First-principles data

compound	space group	system	theory	remark	result	lab value
Pt<sub>8</sub>Ge(001)	I4/mmm, #139	5.9 Å film	DFT-HSE06	-	computed band gap 0.00 eV	-
Pb5CdSe3Te3	Pmm2	neutral Te vacancy (site 3 of 3), 24-atom cell, from the pure elements	DFT-PBEsol	-	formation energy 1.95 eV	-
CdSn4Te5	I4/m	-	DFT-PBEsol	without LO-TO splitting	highest zone-center phonon frequency 110 cm⁻¹	-
SnSbAs<sub>2</sub>	R3m, #160	substitutional lead on the antimony site, 1 in 7	r2SCAN+rVV10	-	density of states within about 0.4 eV of the Fermi level 0.377 states/eV per atom	-
Sc5Ga3	C2/m	Y substituting for Sc (site 3 of 4), 1 in 20	BLYP	doubtful: it includes the strain energy of another functional's geometry	substitution energy 0.01 eV	-
Ti<sub>2</sub>As	Pnma, #62	-	DFT-HSE06	-	density of states within about 0.4 eV of the Fermi level 0.558 states/eV per atom	-
SnPtMg(10-10)	P-62m, #189	4.3 Å film	DFT-PBEsol	doubtful: this method may have relaxed the cell to another structure than the given one	density of states within about 0.2 eV of the Fermi level 0.540 states/eV per atom	-
ScSr<sub>2</sub>SbO<sub>6</sub>(010)	P2<sub>1</sub>/c, #14	11.4 Å film	HSE12s	-	computed band gap 4.15 eV	-
HfCoAl	P31m	-	DFT-HSE06	-	density of states within about 0.4 eV of the Fermi level 0.501 states/eV per atom	-
ZnO	P3m1, #156	-	DFT (LDA)	-	computed widest gap near the Fermi level 0.913 eV; computed gap between filled and empty levels 0.913 eV	ZnO (phase not stated): band gap = 3.4 eV (bulk, experimental value)
BaSiP<sub>2</sub>O<sub>8</sub>	C2/m, #12	substitutional molybdenum on the silicon site, 1 in 4	DFT-HSE06	-	computed gap between filled and empty levels 2.042 eV; net spin moment of the cell 2 μB; largest spin moment on one atom 1.210 μB	-
MoW<sub>2</sub>Ge<sub>3</sub>Si<sub>3</sub>	Fmm2, #42	substitutional aluminum on the silicon site (next to 1 Ge, 4 Mo, 4 Si and 1 W), 1 in 12	DFT-HSE06	-	density of states within about 0.4 eV of the Fermi level 0.150 states/eV per atom	-
Al<sub>6</sub>CuIr	P4/mmm, #123	neutral vacancy on the aluminum sublattice (next to 8 Al and 4 Cu), 32-atom cell, from the pure elements	DFT-HSE06	doubtful: it includes the strain energy of another functional's geometry	formation energy 0.77 eV	-
BiSnCuCo(11-20)	P3m1, #156	4.1 Å film	DFT-HSE06	doubtful: it includes the strain energy of another functional's geometry	surface energy 0.87 J/m²	-
InSc<sub>2</sub>N<sub>3</sub>(001)	Cmcm, #63	9.1 Å film	DFT-PBEsol	-	ionization potential 4.20 eV	-
Ga<sub>4</sub>NP<sub>2</sub>As(010)	Cm, #8	5.6 Å film	r2SCAN+D4	doubtful: it includes the strain energy of another functional's geometry	surface energy 0.98 J/m²	-